Q: What does GGA-PBEsol give for gallium phosphide [F-43m] (tensile loading in the [110] direction, uniaxial stress state)?
A: The Cauchy stress at 15% tensile strain is 13.8 GPa, the Cauchy stress at 17.5% tensile strain is 14.8 GPa, the Cauchy stress at 20% tensile strain is 15.4 GPa, the Cauchy stress at 21.2% tensile strain is 15.5 GPa, the Cauchy stress at 22.5% tensile strain is 15.4 GPa and the Cauchy stress at 25% tensile strain is 14.9 GPa.

Task: estimate the HSE06 hybrid DFT result for an O atom (bonded to 3 Al at 1.74 to 1.81 Å; 4.7 Å into the amorphous Al2O3 from the interface) in a stack of amorphous Si3N4 capped with amorphous Al2O3 (remark: one small model of the interface).
Answer: O IAO charge (ground state) -0.89 e

Task: estimate the PBE0-D3(BJ)/SMD//B3LYP-D4 with 12 explicit outer waters result for the aqueous equilibrium [Fe(H2O)6]³⁺ + C2H4O7P2⁴⁻ ⇌ [Fe(C2H5O7P2)(OH)(H2O)3]⁻ + 2 H2O (ligand, in any protonation state: 1-hydroxyethane-1,1-diphosphonate) (remark: the same calculation in ωB97M-V/SMD missed its lab check; the method's mean absolute error on like measurements is 2.2 log units).
Answer: log₁₀ K_bind (25 °C) 23.5

Q: What does r2SCAN meta-GGA give for V_N near the interfaces of Si3N4 on polar-terminated Al0.25Ga0.75N (0.8 Å into Al0.25Ga0.75N from interface 2, N-polarity (000-1) face of Al0.25Ga0.75N touching Si3N4, 3 bonds to Ga and 1 to Si) (remark: one site in one model; shallow levels aren't counted)?
A: The energetically favoured charge state with E_F at the top of the Al0.25Ga0.75N valence band is 3 e and the stable defect charge state at E_F = E_C of Al0.25Ga0.75N is -1 e.

Task: estimate the r²SCAN+rVV10 result for the (10-10) 180° domain wall in wurtzite BN (zigzag IDB*, -4% biaxial strain in the c-plane) (remark: this method missed its lab check).
Answer: lattice expansion perpendicular to the wall plane 1 pm

Q: What does r2SCAN meta-GGA give for Be on Ga's site next to O on N's site in wurtzite GaN [P63mc] (charge 0, C3v symmetry, local vibrational mode: the 3rd highest of 4, 2-fold degenerate, in a phonon gap) (remark: its lab check passed, but had no case like this)?
A: The ν_harm(¹⁸O) − ν_harm(¹⁶O) for isotopic substitution of the defect O is -4.1 1/cm.

Q: What does r²SCAN+rVV10 give for a C atom (in CH3AlCl; bonded to 3 H and Al) of reacted AlMe2Cl (split into CH3AlCl2 (with Cl from the slab, with no bond to the surface) and CH3 (on Si)) on Si(100)-(2×1):Cl with Cl–Si–Si–Cl dimers (surface coverage 0.85 nm⁻²) (remark: other products may be lower)?
A: The C–H bond length is 1.09 Å, the C–Al bond length is 1.93 Å and the z coordinate relative to the highest non-hydrogen atom of the slab without adsorbate is 2.7 Å.

Task: estimate the scalar-relativistic r²SCAN result for an isolated Cd⁰–Bi⁰ atom pair (lowest-energy electronic solution found).
Answer: HOMO level at 0.9 Å separation -1.61 eV, HOMO level at 1 Å separation -2.83 eV, HOMO level at 1.1 Å separation -5.62 eV, HOMO level at 1.2 Å separation -6.19 eV, HOMO level at 1.3 Å separation -5.90 eV and HOMO level at 1.4 Å separation -5.54 eV

Q: What does PBE0-D3(BJ)//ωB97X-D3(BJ) give for VCl2(NCO)⁻ formation by electron attachment to gas-phase VCl3(NCO) with loss of a neutral chlorine atom (remark: not checked against measurements)?
A: The 0 K thermochemical limit for the reaction is 0.17 eV.

Q: What does rev-vdW-DF2 on r²SCAN+rVV10 geometries give for a single Pd adatom on free-standing pristine monolayer 1H-WSe2 under 2% biaxial tensile strain (remark: the same calculation in r2SCAN+rVV10 missed its lab check)?
A: The depth of the deepest binding site below the free-atom energy (positive if bound) is 2.10 eV and the energy at the penetration transition state, referenced to the free atom is 0.66 eV.

Task: estimate the ωB97M-V/SMD//B3LYP-D4 result for the first transition state in the aqueous cleavage of the Si-N bond of Si(NH2)3-NH2 (a cluster model of silicon nitride) by F⁻ (3 further explicit waters, etchant at 1 mol/L, associative path; at this point: Si-F forms).
Answer: Wiberg bond order between the central Si and the leaving N 0.71, intrinsic atomic orbital partial charge on the central silicon atom 1.73 e, q_IAO(leaving N) -1.00 e and Wiberg index of the developing Si···F bond 0.16

Task: estimate the HSE06 hybrid DFT result for P_S substitutional impurity in unsupported Janus monolayer MoSSe with 2H structure.
Answer: thermodynamically stable charge state with the Fermi level at mid-gap -1 e, highest stable charge state 0.00 e and lowest accessible stable charge state q -1 e

Task: estimate the r2SCAN meta-GGA result for Mn on Si's site in β-Si3N4 [P63/m] (in its lowest form at each charge) (remark: not checked against measurements).
Answer: (-/0) level relative to the valence band maximum 1.38 eV, pressure dependence of the (0/-1) level above E_V, d(E_T − E_V)/dP 20 meV/GPa and linear pressure coefficient of E_CBM − ε(0/-1) -6 meV/GPa

Task: estimate the CCSD(T)//ωB97X-D3(BJ) result for the gas-phase reaction between RhH(CO)4 and atomic H yielding Rh(CO)4 and H2 by abstraction (remark: the same calculation in ωB97M-V missed its lab check on transition metals' reaction enthalpies).
Answer: molar reaction enthalpy Δ_rH at T = 298 K -142.1 kJ/mol

Task: estimate the transition-state theory on ωB97M-V//r²SCAN+rVV10 result for the reaction SiCl2(g) + Cl* → SiCl3* (insertion in a surface bond) at a surface Si atom on strained Si0.5Ge0.5(001)-(2×1):Cl, lattice-matched in plane to Si (strain −2.0%) (cell cross-section 2.36 nm² parallel to the surface) (remark: not checked against measurements; one random arrangement of the alloy).
Answer: log10 of the rate in s⁻¹ per unoccupied site for gas-phase reactant at 1 Torr crossing the barrier at 400 °C -1.0, log10 of the rate in s⁻¹ per unoccupied site for gas-phase reactant at 1 Torr crossing the barrier at 600 °C -0.4, log10 of the rate in s⁻¹ per unoccupied site for gas-phase reactant at 1 Torr crossing the barrier at 800 °C -0.1, log10 of the rate in s⁻¹ per unoccupied site for gas-phase reactant at 1 Torr crossing the barrier at 1000 °C 0.2, log10(k/s⁻¹) from the adsorbed state at 400 °C 7.7 and log10(k/s⁻¹) from the adsorbed state at 600 °C 8.6

Q: What does dielectric-dependent range-separated hybrid r²SCAN give for In_Sn in free-standing monolayer 1T-SnS2 (remark: such values missed their lab check)?
A: The (-/+) level relative to the valence band maximum is 1.38 eV, the (-/+) level's depth below the conduction band minimum is 2.21 eV and the ε(+1/-1) − E_vac is -6.65 eV.